Calculated properties

| crystal | case | theory | result |
|---|---|---|---|
| one H2S molecule on unsupported monolayer h-BN containing a four-vacancy cluster (one N site and its three first neighbors) with substitutional O at its 6 edge sites | at the transition state for passing through | r²SCAN+rVV10 | pore expansion (mean in-plane displacement of the nearest atoms away from the guest) 0.13 angstrom |
| single NH3 molecule interacting with a perfect freestanding hexagonal SiO2 bilayer | at the transition state for passing through | r²SCAN+rVV10 | mean in-plane outward displacement of the nearest Si atoms from the guest (pore widening) 0.03 angstrom; mean in-plane outward displacement of the nearest O atoms from the guest (pore widening) 0.07 angstrom |
| He (one atom) on suspended graphene containing a divacancy | at the transition state for passing through | r²SCAN+rVV10 | pore expansion (mean in-plane displacement of the nearest atoms away from the guest) 0.08 angstrom |